Simulation summary

- MgGa in I41/a: DFT-r2SCAN ωp 4.96 eV, root mean square (RMS) electron velocity on the Fermi surface 7.89 ×10⁵ m/s, ρλ 16.9 ×10⁻¹⁶ Ω m², lowest plasma frequency ωp 4.03 eV, maximum plasma energy ħω_p 5.36 eV, ρλ product along the best axis 14.6 ×10⁻¹⁶ Ω m²
- Zr2Co3Zn in R-3m: DFT-r2SCAN ωp 3.47 eV, root mean square (RMS) electron velocity on the Fermi surface 2.59 ×10⁵ m/s, ρλ 12.1 ×10⁻¹⁶ Ω m², lowest plasma frequency ωp 3.38 eV, maximum plasma energy ħω_p 3.65 eV, ρλ product along the best axis 11.1 ×10⁻¹⁶ Ω m²
- Mg₃Rh₂Au in P4/mmm, #123: DFT-r2SCAN ωp 5.23 eV, root mean square (RMS) electron velocity on the Fermi surface 7.24 ×10⁵ m/s, ρλ 13.6 ×10⁻¹⁶ Ω m², lowest plasma frequency ωp 5.08 eV, maximum plasma energy ħω_p 5.53 eV, ρλ product along the best axis 13.6 ×10⁻¹⁶ Ω m²
- YScCu2Si2 in P-3m1: DFT-r2SCAN ωp 3.15 eV, root mean square (RMS) electron velocity on the Fermi surface 4.40 ×10⁵ m/s, ρλ 24.4 ×10⁻¹⁶ Ω m², lowest plasma frequency ωp 2.19 eV, maximum plasma energy ħω_p 3.53 eV, ρλ product along the best axis 19.9 ×10⁻¹⁶ Ω m²
- MnZr2N3 in Immm: DFT-r2SCAN ωp 3.11 eV, root mean square (RMS) electron velocity on the Fermi surface 3.86 ×10⁵ m/s, ρλ 21.3 ×10⁻¹⁶ Ω m², lowest plasma frequency ωp 1.53 eV, maximum plasma energy ħω_p 4.55 eV, ρλ product along the best axis 10.4 ×10⁻¹⁶ Ω m²
- BaBi₃ in C2/m, #12: r2SCAN+rVV10 ωp 2.56 eV, root mean square (RMS) electron velocity on the Fermi surface 6.61 ×10⁵ m/s, ρλ 52.5 ×10⁻¹⁶ Ω m², lowest plasma frequency ωp 1.65 eV, maximum plasma energy ħω_p 3.42 eV, ρλ product along the best axis 31.9 ×10⁻¹⁶ Ω m²
- Y3RhB7 in Cmcm: DFT-r2SCAN ωp 2.19 eV, root mean square (RMS) electron velocity on the Fermi surface 3.12 ×10⁵ m/s, ρλ 33.9 ×10⁻¹⁶ Ω m², lowest plasma frequency ωp 1.83 eV, maximum plasma energy ħω_p 2.75 eV, ρλ product along the best axis 22.3 ×10⁻¹⁶ Ω m²
- Ti6C2O2N in C2/m: DFT-r2SCAN ωp 3.53 eV, root mean square (RMS) electron velocity on the Fermi surface 3.26 ×10⁵ m/s, ρλ 14.3 ×10⁻¹⁶ Ω m², lowest plasma frequency ωp 2.57 eV, maximum plasma energy ħω_p 3.93 eV, ρλ product along the best axis 11.6 ×10⁻¹⁶ Ω m²
- NbMn3B2 in P6/mmm: DFT-r2SCAN ωp 4.23 eV, root mean square (RMS) electron velocity on the Fermi surface 3.76 ×10⁵ m/s, ρλ 11.3 ×10⁻¹⁶ Ω m², lowest plasma frequency ωp 3.32 eV, maximum plasma energy ħω_p 5.62 eV, ρλ product along the best axis 7.44 ×10⁻¹⁶ Ω m²
- CaRuRh2Ga4 in R-3m: DFT-r2SCAN ωp 3.75 eV, root mean square (RMS) electron velocity on the Fermi surface 5.62 ×10⁵ m/s, ρλ 22.2 ×10⁻¹⁶ Ω m², lowest plasma frequency ωp 1.35 eV, maximum plasma energy ħω_p 4.49 eV, ρλ product along the best axis 16.2 ×10⁻¹⁶ Ω m²
- Y₂Ni₂Zn in Immm, #71: DFT-r2SCAN ωp 3.89 eV, root mean square (RMS) electron velocity on the Fermi surface 4.38 ×10⁵ m/s, ρλ 15.0 ×10⁻¹⁶ Ω m², lowest plasma frequency ωp 2.83 eV, maximum plasma energy ħω_p 5.33 eV, ρλ product along the best axis 8.93 ×10⁻¹⁶ Ω m²
- Ag₉In₂Ga in P4/mmm, #123: DFT-r2SCAN ωp 7.92 eV, root mean square (RMS) electron velocity on the Fermi surface 12.1 ×10⁵ m/s, ρλ 9.84 ×10⁻¹⁶ Ω m², lowest plasma frequency ωp 7.75 eV, maximum plasma energy ħω_p 8.00 eV, ρλ product along the best axis 9.62 ×10⁻¹⁶ Ω m²
- Cu₂AgAu₂ in P4/mbm, #127: DFT-r2SCAN ωp 6.46 eV, root mean square (RMS) electron velocity on the Fermi surface 9.43 ×10⁵ m/s, ρλ 11.6 ×10⁻¹⁶ Ω m², lowest plasma frequency ωp 5.86 eV, maximum plasma energy ħω_p 7.53 eV, ρλ product along the best axis 7.77 ×10⁻¹⁶ Ω m²
- Pt₆AgSb in Fm3̄m, #225: DFT-r2SCAN ωp 4.15 eV, root mean square (RMS) electron velocity on the Fermi surface 4.23 ×10⁵ m/s, ρλ 13.6 ×10⁻¹⁶ Ω m²
- RbBa₂OsO₆ in P2₁/c, #14: DFT-r2SCAN ωp 0.58 eV, root mean square (RMS) electron velocity on the Fermi surface 1.10 ×10⁵ m/s, ρλ 174 ×10⁻¹⁶ Ω m², lowest plasma frequency ωp 0.54 eV, maximum plasma energy ħω_p 0.62 eV, ρλ product along the best axis 161 ×10⁻¹⁶ Ω m²
- Zr₆CrAl₂ in P6̄2m, #189: DFT-r2SCAN ωp 2.08 eV, root mean square (RMS) electron velocity on the Fermi surface 2.01 ×10⁵ m/s, ρλ 25.4 ×10⁻¹⁶ Ω m², lowest plasma frequency ωp 1.39 eV, maximum plasma energy ħω_p 3.02 eV, ρλ product along the best axis 13.5 ×10⁻¹⁶ Ω m²